| crystal | space group | system | functional | remark | result |
|---|---|---|---|---|---|
| cobalt metal | P6₃/mmc | free-standing [21̄1̄0] NW (diameter 0.98 nm), 18 atoms/cell, 300 K, I ∥ wire axis, site-projected within atomic spheres | DFT-PBEsol | a lower magnetic state may have been missed | share of the ballistic conductance (on the undercoordinated atoms) 70.0 % |
| osmium | P6₃/mmc | unsupported (0001) film with a thickness of 4.97 nm, made, thickness 23 ML, temperature 300 K, current direction [112̄0], resolved by atomic-sphere weights | DFT (r2SCAN) | - | share of the ballistic conductance (layer 7 from the top) 4.3 %; share of the ballistic conductance (layer 8 from the top) 4.2 %; share of the ballistic conductance (layer 9 from the top) 4.2 %; share of the ballistic conductance (layer 10 from the top) 4.2 %; share of the ballistic conductance (layer 11 from the top) 4.1 %; share of the ballistic conductance (layer 12 from the top) 4.2 % |